{"formula": "hydroxylated (101) face of α-cristobalite SiO2 with 4.9 OH nm⁻² present as single silanols", "case": "band of the Si-O stretch of O bonded to Si and Zn (one mode per cell) at the reacting site after the step Zn-O-H* + Hf(NMe2)4 → Zn-O-Hf(NMe2)3* + HNMe2 (earlier: ZnMe2 binds at O-H and loses Me as CH4, then H2O replaces the grafted group's Me with OH, releasing CH4), 1.6 nm² surface cell", "xc": "r2SCAN+rVV10", "remark": "the product may have lower forms", "average bond length for the stretching mode [Å]": 1.580, "Cartesian force constant of the bonded pair projected onto the bond axis [eV/Å²]": 34.1, "weight of the assigned motion in the band [%]": 78}